diamond cubic Si (Fd-3m), Mn on Si's site, charge +1, 2 unpaired electrons / DFT-PBEsol (remark: from a small supercell, whose images affect the defect strongly; sensitive to a small gap between the defect's levels) / on-site spring constant k_min of manganese in the most compliant direction 9.3 eV/Å² / on-site force constant of Mn along the intermediate principal axis 10.2 eV/Å² / Mn self-force constant along the stiffest principal axis 10.2 eV/Å²